Simulation summary

SnSiO4 (space group Cmmm), (010) surface, 9.7 Å film
functional: rigid-ion Morse (force field)
surface energy: 2.02 J/m^2

(100) theta-Al2O3 surface, thickness t = 5.7 Å
functional: GGA-PBEsol
surface energy: 0.71 J/m^2
experiment: Al2O3 (phase not stated): mean surface energy 0.905 J/m² (face)

(001) NiSeS surface (space group P21/c), thickness t = 11.4 Å
functional: GGA-PBEsol
surface energy: 0.36 J/m^2

(001) α-Al surface, thickness t = 4.0 Å
functional: PET-OMat-S (machine-learned potential)
surface energy: 0.96 J/m^2
experiment: Al (Fm-3m): mean surface energy 1.1 J/m² (300 K, approximate)

(10-10) Cu2Al3 surface (space group P-3m1), thickness t = 10.8 Å
functional: GGA-PBEsol
remark: doubtful: it includes the strain energy of another functional's geometry
surface energy: 1.63 J/m^2

TiMoAl4 (space group C2/m), (001) surface, 6.0 Å film
functional: PET-OMAD-S (machine-learned potential)
surface energy: 1.80 J/m^2

sinoite (Si2N2O), (010) slab, thickness t = 11.1 Å
functional: r2SCAN meta-GGA
surface energy: 2.29 J/m^2

CuPt-ordered InGaSb2 (space group R3m), (11-20) surface, 4.4 Å film
functional: DFT-LDA
surface energy: 0.48 J/m^2

(11-20) tr6-CaSi2 surface, thickness t = 7.7 Å
functional: PET-MAD-S 1.6 (machine-learned potential)
surface energy: 0.96 J/m^2

(110) chalcopyrite AgGaS2 surface, thickness t = 6.1 Å
functional: DFT-LDA
remark: doubtful: it includes the strain energy of another functional's geometry
surface energy: 0.57 J/m^2

(001) rock-salt KCl surface, thickness t = 9.4 Å
functional: WC
remark: doubtful: it includes the strain energy of another functional's geometry
surface energy: 0.11 J/m^2
experiment: surface energy 0.11 J/m² ((001) face, extrapolated to 0 K, cleavage or contact angle)

rhombohedral Bi (space group R-3m), (11-20) surface, 11.5 Å film
functional: DFT-LDA
remark: doubtful: it includes the strain energy of another functional's geometry
surface energy: 0.49 J/m^2
experiment: Bi (phase not stated): mean surface energy 0.55 J/m² (523 K, approximate value)

(001) rock-salt InN surface (space group Fm-3m), thickness t = 9.3 Å
functional: r2SCAN meta-GGA
surface energy: 0.99 J/m^2

Si2CGe (space group P-4m2), (100) surface, 5.2 Å film
functional: GGA-PBE
remark: doubtful: it includes the strain energy of another functional's geometry
surface energy: 1.00 J/m^2

(010) WSiGe surface (space group Pmmn), thickness t = 4.0 Å
functional: GGA-PBE
remark: doubtful: it includes the strain energy of another functional's geometry
surface energy: 1.79 J/m^2

(11-20) CaZn2Sb2 surface (space group P-3m1), thickness t = 9.0 Å
functional: MACE-MPA-0 (machine-learned potential)
surface energy: 0.48 J/m^2